compound & system & method & remark & sum of Al atomic spin populations [electrons] & sum of O atomic spin populations [electrons] & sum of P atomic spin populations [electrons] \\
\hline
alpha-Al$_2$O$_3$ & point defect P$_{\mathrm{Al}}$, q = -3, S = 1/2, approximately C1 symmetry & PBEsol on HSE06 geometries & this charge is never the stable one & 0.08 & 0.38 & 0.54 \\